Calculated properties

- amorphous SiO2 carrying 2.1 O-bound trimethylsilyl groups and 2.1 OH on each square nanometer, etch step (*O)3Si(OH) + H2O(g) → (*O)2Si(OH)2 + *OH (H2O breaking the Si-O back bond), scission of the 1.65 Å bond at the Si with starting Si-O bonds of 1.60, 1.61, 1.62 and 1.65 Å, in-plane cell area 1.45 nm²: transition-state theory on rev-vdW-DF2//r2SCAN+rVV10 (remark: r2SCAN+rVV10 missed its lab check on barriers; a higher saddle may lie on the way; one patch of a glass that a learned potential made; one site of one small amorphous model) log10 reaction rate (s⁻¹ per free site, from gas, 1 Torr, 25 °C) -14.3, log10 reaction rate (s⁻¹ per free site, from gas, 1 Torr, 250 °C) -7.4, log10 reaction rate (s⁻¹ per free site, from gas, 1 Torr, 600 °C) -3.6, log₁₀[k(25 °C)/s⁻¹] for reaction from the adsorbed complex -11.6, log₁₀[k(250 °C)/s⁻¹] for reaction from the adsorbed complex -1.5, log₁₀[k(600 °C)/s⁻¹] for reaction from the adsorbed complex 3.9
- H-terminated Si(111) with one H per top-layer Si atom, etch step (*Si)3SiF + H2O(g) → (*Si)2SiF(OH) + *SiH (H2O breaking the Si-Si back bond), 1.15 nm² slab cell: transition-state theory on rev-vdW-DF2//r2SCAN+rVV10 (remark: r2SCAN+rVV10 missed its lab check on barriers) log10 of the rate per empty site in s⁻¹ for gas-phase reactant at 1 Torr crossing the barrier at 25 °C -21.0, log10 of the rate per empty site in s⁻¹ for gas-phase reactant at 1 Torr crossing the barrier at 250 °C -11.1, log10 of the rate per empty site in s⁻¹ for gas-phase reactant at 1 Torr crossing the barrier at 600 °C -5.6, log10 of the rate coefficient in s⁻¹ for crossing the activation barrier from the adsorbed state, 25 °C -14.7, log10 of the rate coefficient in s⁻¹ for crossing the activation barrier from the adsorbed state, 250 °C -3.9
- Ge(111), with one H on each top Ge atom, etch step (*Ge)3GeH + NH3(g) → (*Ge)2GeH(NH2) + *GeH (NH3 breaking the Ge-Ge back bond), 1.25 nm² cell: transition-state theory on HSE06-D3(BJ)//r2SCAN+rVV10 with a ωB97M-V cluster correction (remark: r2SCAN+rVV10 missed its lab check on barriers) log10 reaction rate (s⁻¹ per free site, from gas, 1 Torr, 25 °C) -31.2, log10 reaction rate (s⁻¹ per free site, from gas, 1 Torr, 250 °C) -16.7, log10 reaction rate (s⁻¹ per free site, from gas, 1 Torr, 600 °C) -8.8, log₁₀[k(25 °C)/s⁻¹] for reaction from the adsorbed complex -25.0
- clean Si0.5Ge0.5(001)-(2×1) surface, pseudomorphically strained to Si (−2.0% strain), reaction AsH3(g) → AsH2* + H* (dissociative adsorption) at the two atoms of one dimer (bare Ge and bare Ge), in-plane supercell area 2.36 nm²: transition-state theory on rev-vdW-DF2//r2SCAN+rVV10 (remark: r2SCAN+rVV10 missed its lab check on barriers; one random arrangement of the alloy) base-10 logarithm of the per-site rate (s⁻¹, per free site) of barrier crossing from the gas at 1 Torr and 400 °C 1.0, base-10 logarithm of the per-site rate (s⁻¹, per free site) of barrier crossing from the gas at 1 Torr and 600 °C 1.4, base-10 logarithm of the per-site rate (s⁻¹, per free site) of barrier crossing from the gas at 1 Torr and 800 °C 1.7, base-10 logarithm of the per-site rate (s⁻¹, per free site) of barrier crossing from the gas at 1 Torr and 1000 °C 1.9, lg(k/s⁻¹), adsorbed state → TS, at 400 °C 6.9, lg(k/s⁻¹), adsorbed state → TS, at 600 °C 8.2